Simulation summary

compound & space group & case & method & result \\
\hline
CrRhO3 & Pna21 & - & HSE06 & E_form -1.6 eV/atom \\
trigonal AuHf4Te8 & P3m1 & - & r2SCAN & mass per unit volume 7.90 g/cm³; cohesive energy of the solid 4.44 eV/atom; DOS at EF 0.263 per eV per atom \\
rhombohedral TlNb2S4 & R-3m & no spin & r2SCAN+rVV10 & E_form -1.1 eV/atom \\
monoclinic MgZn(NH2)2F2 & P2_1 & - & derived from HSE06, and from the study of self-trapping (r2SCAN, with the carrier's self-interaction removed), with any spin-orbit correction & calculated Eg (incl. any SOC shift) − STH level depth 2.43 eV \\